Computed values

## ZrGeO4 in I41/a
r2SCAN meta-GGA results
lattice thermal conductivity in its best direction at 300 K by the Boltzmann equation in r2SCAN: 15.12 W/(m K)
rise in the lattice thermal conductivity in r2SCAN at 300 K with one isotope of each element: 2.26 %

## Cu2CdSiSe4 in Pmn21
r2SCAN+rVV10 results
lattice thermal conductivity in its best direction at 300 K by the Boltzmann equation in r2SCAN: 3.18 W/(m K)

## CaGeSe2 in Pm, no. 6
r2SCAN+rVV10 results
lattice thermal conductivity in its best direction at 300 K by the Boltzmann equation in r2SCAN: 5.63 W/(m K)

## MoSeS in P-3m1
r2SCAN+rVV10 results
lattice thermal conductivity in its best direction at 300 K by the Boltzmann equation in r2SCAN: 65.37 W/(m K)

## wakefieldite (yttrium orthovanadate)
r2SCAN meta-GGA results
lattice thermal conductivity in its best direction at 300 K by the Boltzmann equation in r2SCAN: 11.30 W/(m K)

## Bi4In2S9 in P-3c1, no. 165
r2SCAN+rVV10 results
lattice thermal conductivity in its best direction at 300 K by the Boltzmann equation in r2SCAN: 1.43 W/(m K)

## magnesium nitride in Ia-3, no. 206
r2SCAN meta-GGA results
lattice thermal conductivity in its best direction at 300 K by the Boltzmann equation in r2SCAN: 14.47 W/(m K)

## LuAP in Pnma, no. 62
r2SCAN meta-GGA results
lattice thermal conductivity in its best direction at 300 K by the Boltzmann equation in r2SCAN: 11.55 W/(m K)
rise in the lattice thermal conductivity in r2SCAN at 300 K with one isotope of each element: 0.32 %

## MgCdS2 in P-4m2
r2SCAN meta-GGA results
lattice thermal conductivity in its best direction at 300 K by the Boltzmann equation in r2SCAN: 13.14 W/(m K)

## half-Heusler TiPtSn
r2SCAN meta-GGA results
lattice thermal conductivity in its best direction at 300 K by the Boltzmann equation in r2SCAN: 18.57 W/(m K)

## Ba9Nb2O(CN2)N8 in P-1
r2SCAN meta-GGA results
lattice thermal conductivity in its best direction at 300 K by the Boltzmann equation in r2SCAN: 0.97 W/(m K)

## Na3CuO2 in Ibam, temperature: 300
r2SCAN meta-GGA results
lattice thermal conductivity in its best direction at 300 K by the Boltzmann equation in r2SCAN: 4.26 W/(m K)
mean lattice thermal conductivity with one isotope of each element at 300 K by the Boltzmann equation in r2SCAN: 3.85 W/(m K)
share of the heat-carrying phonons' scattering that is by four-phonon collisions at 300 K by the Boltzmann equation in r2SCAN: 9.8 %
free path beyond which half of the heat is carried at 300 K by the Boltzmann equation in r2SCAN: 17.7 nm
lattice thermal conductivity along a at 300 K by the Boltzmann equation in r2SCAN: 4.26 W/(m K)
lattice thermal conductivity along b at 300 K by the Boltzmann equation in r2SCAN: 3.55 W/(m K)

## lithium tellurate in P4122, no. 91
r2SCAN meta-GGA results
lattice thermal conductivity in its best direction at 300 K by the Boltzmann equation in r2SCAN: 4.17 W/(m K)

## magnesium dititanate in C2/c, no. 15, temperature: 300
r2SCAN meta-GGA results
lattice thermal conductivity in its best direction at 300 K by the Boltzmann equation in r2SCAN: 7.96 W/(m K)
mean lattice thermal conductivity with one isotope of each element at 300 K by the Boltzmann equation in r2SCAN: 7.22 W/(m K)
share of the heat-carrying phonons' scattering that is by four-phonon collisions at 300 K by the Boltzmann equation in r2SCAN: 6.0 %
free path beyond which half of the heat is carried at 300 K by the Boltzmann equation in r2SCAN: 30.0 nm
lattice thermal conductivity along a at 300 K by the Boltzmann equation in r2SCAN: 6.84 W/(m K)
lattice thermal conductivity along b at 300 K by the Boltzmann equation in r2SCAN: 6.80 W/(m K)

## GeSiO4 in P3121, temperature: 300, grain: 20
r2SCAN meta-GGA results
lattice thermal conductivity in its best direction at 300 K by the Boltzmann equation in r2SCAN: 9.66 W/(m K)
mean lattice thermal conductivity with one isotope of each element at 300 K by the Boltzmann equation in r2SCAN: 6.46 W/(m K)
share of the heat-carrying phonons' scattering that is by four-phonon collisions at 300 K by the Boltzmann equation in r2SCAN: 22.0 %
free path beyond which half of the heat is carried at 300 K by the Boltzmann equation in r2SCAN: 42.3 nm
lattice thermal conductivity along a at 300 K by the Boltzmann equation in r2SCAN: 4.78 W/(m K)
lattice thermal conductivity along b at 300 K by the Boltzmann equation in r2SCAN: 4.78 W/(m K)

## luzonite (Cu3AsS4), temperature: 300
r2SCAN+rVV10 results
remark: without scattering by electrons
lattice thermal conductivity in its best direction at 300 K by the Boltzmann equation in r2SCAN: 5.89 W/(m K)
mean lattice thermal conductivity with one isotope of each element at 300 K by the Boltzmann equation in r2SCAN: 5.68 W/(m K)
lattice thermal conductivity along a at 300 K by the Boltzmann equation in r2SCAN: 5.89 W/(m K)
lattice thermal conductivity along b at 300 K by the Boltzmann equation in r2SCAN: 5.89 W/(m K)
lattice thermal conductivity along c at 300 K by the Boltzmann equation in r2SCAN: 5.16 W/(m K)
expt.: Cu3AsS4 (enargite, Pmn21): thermal conductivity 3.02 W/(m K); Cu3AsS4 (phase not stated): thermal conductivity 3.02 W/(m K) (300 K)